Computed values

DFT-HSE06 predicts that CaMnP2Rh (space group I-4m2) (remark: doubtful: it includes the strain energy of another functional's geometry) has a formation enthalpy of -0.6 eV per atom. DFT-r2SCAN predicts that the (10-10) surface of HfZr2C3 (space group P-3m1) (11.4 Å film) has an average nearest-neighbor distance of 2.218 Å, a vertical distance between the film's topmost and bottommost nuclei of 10.16 Å and a smallest interatomic separation of 2.139 Å.